First-principles data

We ran PBEsol on Si on a Ni site at the Σ5 (210)[001] symmetric tilt grain boundary of CaF2-type NiSi₂ (interface area per antisite atom A = 1.30 nm²) (remark: not checked against measurements) and found that its energy change on moving the solute from a substitutional site in bulk NiSi₂ to the most stable segregation site is -1.40 eV.